DFT results

At the HSE06 hybrid DFT level, a cadmium-on-aluminum substitution (CdAl) in AlCo<sub>4</sub>Nb (space group F-43m) (site fraction 1/4) shows a substitution energy of 0.94 eV.